Simulation summary

At the r²SCAN+SOC level, holes in Ni5La2C3 (No. 127) (remark: The undoped crystal's own electrons and holes change the coefficient by 10 μV/K or more up to 10²¹ per cm³ at 300 K, up to 10²¹ at 600 K and up to 10²¹ at 900 K, and the second set's often at heavier doping and lower temperature too. Those values hang on the overlap, and on giving electrons and holes the same relaxation time. r2SCAN can close a real gap) shows a Seebeck coefficient α for a doping density of 1e+18/cm³ at 900 K of 21 μV/K, a Seebeck coefficient α for a doping density of 1e+19/cm³ at 900 K of 21 μV/K, a Seebeck coefficient α for a doping density of 1e+20/cm³ at 900 K of 26 μV/K and a Seebeck coefficient α for a doping density of 1e+21/cm³ at 900 K of 57 μV/K.
At the r²SCAN+SOC level, holes in ScAgS2 (No. 164) (remark: The undoped crystal's own electrons and holes change the coefficient by 10 μV/K or more up to 10¹⁸ per cm³ at 900 K, and the second set's often at heavier doping and lower temperature too. Those values hang on the gap, and on giving electrons and holes the same relaxation time. r2SCAN usually makes a gap too narrow. HSE06 gives these bands a gap of 1.91 eV) shows a Seebeck coefficient α for a doping density of 1e+18/cm³ at 900 K of 766 μV/K, a Seebeck coefficient α for a doping density of 1e+19/cm³ at 900 K of 579 μV/K, a Seebeck coefficient α for a doping density of 1e+20/cm³ at 900 K of 383 μV/K and a Seebeck coefficient α for a doping density of 1e+21/cm³ at 900 K of 195 μV/K.
At the r²SCAN+SOC level, electrons in La4Ti3O12 (R-3) shows a Seebeck coefficient α for a doping density of 1e+18/cm³ at 900 K of -856 μV/K, a Seebeck coefficient α for a doping density of 1e+19/cm³ at 900 K of -658 μV/K, a Seebeck coefficient α for a doping density of 1e+20/cm³ at 900 K of -459 μV/K and a Seebeck coefficient α for a doping density of 1e+21/cm³ at 900 K of -258 μV/K.
At the HSE06+SOC level, conduction electrons in Sc5YN6 (No. 12) shows a Seebeck coefficient α for a doping density of 1e+18/cm³ at 900 K of -554 μV/K, a Seebeck coefficient α for a doping density of 1e+19/cm³ at 900 K of -400 μV/K, a Seebeck coefficient α for a doping density of 1e+20/cm³ at 900 K of -210 μV/K and a Seebeck coefficient α for a doping density of 1e+21/cm³ at 900 K of -67 μV/K.
According to r²SCAN+SOC, conduction electrons in Sr2GeSe2S2 (No. 40) has a Seebeck coefficient α for a doping density of 1e+18/cm³ at 900 K of -564 μV/K, a Seebeck coefficient α for a doping density of 1e+19/cm³ at 900 K of -367 μV/K, a Seebeck coefficient α for a doping density of 1e+20/cm³ at 900 K of -181 μV/K and a Seebeck coefficient α for a doping density of 1e+21/cm³ at 900 K of -44 μV/K.
At the HSE06+SOC level, holes in Ba3SrN2F2 (Cm) (remark: The holes are so heavy that they may hop rather than move in bands, which the calculation assumes) shows a Seebeck coefficient α for a doping density of 1e+18/cm³ at 900 K of 894 μV/K, a Seebeck coefficient α for a doping density of 1e+19/cm³ at 900 K of 695 μV/K, a Seebeck coefficient α for a doping density of 1e+20/cm³ at 900 K of 497 μV/K and a Seebeck coefficient α for a doping density of 1e+21/cm³ at 900 K of 299 μV/K.
At the r²SCAN+SOC level, holes in gallium tantalate (GaTaO4) (No. 65) shows a Seebeck coefficient α for a doping density of 1e+18/cm³ at 900 K of 726 μV/K, a Seebeck coefficient α for a doping density of 1e+19/cm³ at 900 K of 528 μV/K, a Seebeck coefficient α for a doping density of 1e+20/cm³ at 900 K of 332 μV/K and a Seebeck coefficient α for a doping density of 1e+21/cm³ at 900 K of 161 μV/K.
According to HSE06+SOC, conduction electrons in YSbSe3 (No. 11) has a Seebeck coefficient α for a doping density of 1e+18/cm³ at 900 K of -594 μV/K, a Seebeck coefficient α for a doping density of 1e+19/cm³ at 900 K of -397 μV/K, a Seebeck coefficient α for a doping density of 1e+20/cm³ at 900 K of -203 μV/K and a Seebeck coefficient α for a doping density of 1e+21/cm³ at 900 K of -62 μV/K.
At the HSE06+SOC level, conduction electrons in CdC5ONH5Cl2 (No. 15) shows a Seebeck coefficient α for a doping density of 1e+18/cm³ at 900 K of -749 μV/K, a Seebeck coefficient α for a doping density of 1e+19/cm³ at 900 K of -550 μV/K, a Seebeck coefficient α for a doping density of 1e+20/cm³ at 900 K of -351 μV/K and a Seebeck coefficient α for a doping density of 1e+21/cm³ at 900 K of -143 μV/K.
According to HSE06 hybrid DFT, conduction electrons in SmKCs2Cl6 (No. 225) has a Seebeck coefficient α for a doping density of 1e+18/cm³ at 900 K of -786 μV/K, a Seebeck coefficient α for a doping density of 1e+19/cm³ at 900 K of -587 μV/K, a Seebeck coefficient α for a doping density of 1e+20/cm³ at 900 K of -389 μV/K and a Seebeck coefficient α for a doping density of 1e+21/cm³ at 900 K of -194 μV/K.
According to HSE06+SOC, holes in Zn2SrBaO2Te2 (No. 156) has a Seebeck coefficient α for a doping density of 1e+18/cm³ at 900 K of 572 μV/K, a Seebeck coefficient α for a doping density of 1e+19/cm³ at 900 K of 375 μV/K, a Seebeck coefficient α for a doping density of 1e+20/cm³ at 900 K of 187 μV/K and a Seebeck coefficient α for a doping density of 1e+21/cm³ at 900 K of 65 μV/K.
According to HSE06+SOC, holes in scandium(III) telluride (Sc2Te3) (No. 163) has a Seebeck coefficient α for a doping density of 1e+18/cm³ at 900 K of 239 μV/K, a Seebeck coefficient α for a doping density of 1e+19/cm³ at 900 K of 279 μV/K and a Seebeck coefficient α for a doping density of 1e+20/cm³ at 900 K of 143 μV/K.
At the r²SCAN+SOC level, conduction electrons in SrGa2P4O14 (No. 2) shows a Seebeck coefficient α for a doping density of 1e+18/cm³ at 900 K of -549 μV/K, a Seebeck coefficient α for a doping density of 1e+19/cm³ at 900 K of -352 μV/K and a Seebeck coefficient α for a doping density of 1e+20/cm³ at 900 K of -168 μV/K.
According to r²SCAN+SOC, holes in spinel Y2MgS4 (Fd-3m) has a Seebeck coefficient α for a doping density of 1e+18/cm³ at 900 K of 767 μV/K, a Seebeck coefficient α for a doping density of 1e+19/cm³ at 900 K of 569 μV/K, a Seebeck coefficient α for a doping density of 1e+20/cm³ at 900 K of 372 μV/K and a Seebeck coefficient α for a doping density of 1e+21/cm³ at 900 K of 185 μV/K.
According to HSE06+SOC, conduction electrons in PtSe (No. 131) has a Seebeck coefficient α for a doping density of 1e+18/cm³ at 900 K of -571 μV/K, a Seebeck coefficient α for a doping density of 1e+19/cm³ at 900 K of -438 μV/K, a Seebeck coefficient α for a doping density of 1e+20/cm³ at 900 K of -252 μV/K and a Seebeck coefficient α for a doping density of 1e+21/cm³ at 900 K of -110 μV/K.
According to r²SCAN+SOC, conduction electrons in bismuth sulfide (Bi2S3) (No. 167) (remark: The undoped crystal's own electrons and holes change the coefficient by 10 μV/K or more up to 10¹⁸ per cm³ at 600 K and up to 10¹⁹ at 900 K, and the second set's often at heavier doping and lower temperature too. Those values, of which some even have their sign reversed, hang on the gap, and on giving electrons and holes the same relaxation time. r2SCAN usually makes a gap too narrow. HSE06 gives these bands a gap of 0.86 eV) has a Seebeck coefficient α for a doping density of 1e+18/cm³ at 900 K of 103 μV/K, a Seebeck coefficient α for a doping density of 1e+19/cm³ at 900 K of -368 μV/K, a Seebeck coefficient α for a doping density of 1e+20/cm³ at 900 K of -335 μV/K and a Seebeck coefficient α for a doping density of 1e+21/cm³ at 900 K of -141 μV/K.